* Li2SnSe3 (space group No. 9), temperature: 300, mass of: Li, mass: 39.1: Boltzmann equation in r2SCAN, with Li's mass set to 39.1 mean lattice thermal conductivity at 300 K by the Boltzmann equation in r2SCAN, with one element's mass changed 1.97 W/(m K), lattice thermal conductivity in its best direction at 300 K by the Boltzmann equation in r2SCAN, with one element's mass changed 2.52 W/(m K), lattice thermal conductivity in its worst direction at 300 K by the Boltzmann equation in r2SCAN, with one element's mass changed 1.67 W/(m K), ratio of the best direction's lattice thermal conductivity to the worst's at 300 K by the Boltzmann equation in r2SCAN, with one element's mass changed 1.51, mean lattice thermal conductivity with one isotope of each element at 300 K by the Boltzmann equation in r2SCAN, with one element's mass changed 2.00 W/(m K), mean width of the phonons, as a share of their frequency, at 300 K by the Boltzmann equation in r2SCAN, with one element's mass changed 2.32 %
* MgHgCd2Se4 (space group No. 121), temperature: 300, mass of: Hg, mass: 112.4: Boltzmann equation in r2SCAN+rVV10, with Hg's mass set to 112.4 mean lattice thermal conductivity at 300 K by the Boltzmann equation in r2SCAN, with one element's mass changed 1.69 W/(m K), lattice thermal conductivity in its best direction at 300 K by the Boltzmann equation in r2SCAN, with one element's mass changed 1.71 W/(m K), lattice thermal conductivity in its worst direction at 300 K by the Boltzmann equation in r2SCAN, with one element's mass changed 1.67 W/(m K), ratio of the best direction's lattice thermal conductivity to the worst's at 300 K by the Boltzmann equation in r2SCAN, with one element's mass changed 1.02, mean lattice thermal conductivity with one isotope of each element at 300 K by the Boltzmann equation in r2SCAN, with one element's mass changed 1.70 W/(m K), mean width of the phonons, as a share of their frequency, at 300 K by the Boltzmann equation in r2SCAN, with one element's mass changed 3.75 %
* ZrSnTe4 (space group No. 36), temperature: 300, mass of: Zr, mass: 178.5: Boltzmann equation in r2SCAN+rVV10, with Zr's mass set to 178.5 (remark: relaxed again to a volume 10% larger than its try's) mean lattice thermal conductivity at 300 K by the Boltzmann equation in r2SCAN, with one element's mass changed 2.63 W/(m K), lattice thermal conductivity in its best direction at 300 K by the Boltzmann equation in r2SCAN, with one element's mass changed 5.29 W/(m K), lattice thermal conductivity in its worst direction at 300 K by the Boltzmann equation in r2SCAN, with one element's mass changed 0.79 W/(m K), ratio of the best direction's lattice thermal conductivity to the worst's at 300 K by the Boltzmann equation in r2SCAN, with one element's mass changed 6.71, mean lattice thermal conductivity with one isotope of each element at 300 K by the Boltzmann equation in r2SCAN, with one element's mass changed 2.67 W/(m K), mean width of the phonons, as a share of their frequency, at 300 K by the Boltzmann equation in r2SCAN, with one element's mass changed 1.36 %
* double perovskite Ba2ScNbO6, temperature: 300, mass of: Nb, mass: 183.8: Boltzmann equation in r2SCAN, with Nb's mass set to 183.8 mean lattice thermal conductivity at 300 K by the Boltzmann equation in r2SCAN, with one element's mass changed 6.80 W/(m K), lattice thermal conductivity in its best direction at 300 K by the Boltzmann equation in r2SCAN, with one element's mass changed 6.80 W/(m K), lattice thermal conductivity in its worst direction at 300 K by the Boltzmann equation in r2SCAN, with one element's mass changed 6.80 W/(m K), ratio of the best direction's lattice thermal conductivity to the worst's at 300 K by the Boltzmann equation in r2SCAN, with one element's mass changed 1.00, mean lattice thermal conductivity with one isotope of each element at 300 K by the Boltzmann equation in r2SCAN, with one element's mass changed 6.83 W/(m K), mean width of the phonons, as a share of their frequency, at 300 K by the Boltzmann equation in r2SCAN, with one element's mass changed 1.99 %